DFT results

crystal, system, theory, remark, E − E_polar [meV per 4-atom cell]
SnS-type SnSe monolayer, "at +4% biaxial strain, in a form that is relaxed from a start with the two planes slid opposite ways, and the metals close together between the chalcogens, on the polar form's lattice", r²SCAN+rVV10, not checked against measurements, 172.12
"one monolayer of SnGeTe2 in the SnS structure type, oriented with Ge,Te above and Sn,Te below", "diagonal polar distortion, relaxed lattice parameters", r²SCAN+rVV10, not checked against measurements, 23.80
an SnS-type monolayer of SnTe, "at +2% strain along the zigzag axis with the other axis held, in a form with the polar displacement turned along the zigzag axis, on the polar form's lattice", DFT (r2SCAN), not checked against measurements, 20.41
"an SnS-type monolayer of SiGeSe2 (Si and Se above, Ge and Se below)", "in a form that is relaxed from a start with the two planes slid opposite ways, and the metals close together between the chalcogens, on the polar form's lattice", r²SCAN+rVV10, "not checked against measurements; the gap closes away from the polar form, so it's sensitive to the k-mesh", -304.21
SnS-type PbGeSSe monolayer with Ge and Se on top and Pb and S on the bottom, "diagonal polar distortion, relaxed lattice parameters", DFT-LDA, not checked against measurements, 3.84
"an SnS-type monolayer of Sn2SeTe (Sn and Se above, Sn and Te below)", "in a form with no polar shift, on the polar form's lattice", DFT (r2SCAN), not checked against measurements, 157.49
SnS-type GeS monolayer, "at +1% biaxial strain, in a form that is relaxed from a start with the two planes slid opposite ways, and the metals close together between the chalcogens, on the polar form's lattice", DFT-LDA, not checked against measurements, 125.11
SnS-type SiTe monolayer, "with no polar displacement, on its own relaxed lattice", DFT (PBEsol), "not checked against measurements; the gap closes away from the polar form, so it's sensitive to the k-mesh; the gap closes, so it's sensitive to the k-mesh", 29.39